Within PBEsol, the (10-11) face of Fe<sub>3</sub>Ge<sub>2</sub> (R-3m, no. 166) (8.3 Å slab) is found to have a WF of 4.7 eV.
Within r²SCAN+rVV10+SOC, Si substituting for Ga in GaAl3Sb4 (Pm) (1 in 4) (remark: doubtful: it includes the strain energy of another functional's geometry) is found to have a substitution energy E<sub>sub</sub> of 1.6 eV.
TiIr5 (Cmmm) was studied in r²SCAN+D3(BJ)-ATM, where its density of states within about 0.4 eV of the Fermi energy equals 0.766 states/eV per atom.
Within r²SCAN+SOC, Sn2Si5C6Ge (R3m) is found to have a density of states within about 0.4 eV of the Fermi energy of 0.084 states/eV per atom.
Within PBEsol, neutral V<sub>Cu</sub> in ScCu<sub>4</sub>P<sub>2</sub> (P4<sub>2</sub>/mnm, no. 136) (28-atom host supercell, chemical potentials taken from the elemental phases) is found to have an energy of formation of 0.4 eV.
Neutral V<sub>Zr</sub> in K2PtCl6-type rubidium hexachlorozirconate (36-atom host supercell, chemical potentials taken from the elemental phases) was studied in WC (remark: doubtful: it includes the strain energy of another functional's geometry), where its energy of formation equals 13.9 eV.
The (11-20) face of Zr<sub>2</sub>O (P-3m1, no. 164) (4.9 Å slab) was studied in LDA, where its WF equals 2.6 eV.
Within r²SCAN+rVV10+SOC, neutral Hf<sub>Au</sub> in HfPdAu<sub>2</sub> (Pmmn, no. 59) (32-atom host supercell, chemical potentials taken from the elemental phases) (remark: doubtful: it includes the strain energy of another functional's geometry) is found to have an energy of formation of 0.7 eV.
Within PBEsol, the (100) face of tetragonal yttrium oxychloride (P4/nmm, no. 129) (9.7 Å slab) is found to have an electron affinity of 1.6 eV.
Within PBEsol+DMFT, TaNb<sub>2</sub>CrN<sub>2</sub> (P4/nmm, no. 129) is found to have a maximum long-time d-shell magnetic moment in the paramagnetic phase of 0.154 μB, a largest instantaneous d-shell magnetic moment of 1.953 μB and a quasiparticle mass enhancement factor m*/m<sub>b</sub> of 1.121.
Within HSE06, a (010) surface slab of Sc<sub>3</sub>In<sub>2</sub>Se<sub>6</sub> (~12 Å thick, indexed on the ordered crystal's axes) is found to have a WF of 5.1 eV.
Ti4Fe2Ir4Pd2ZnGa3 (Fmm2) was studied in r²SCAN, where its average volume per atom equals 14 Å^3/atom.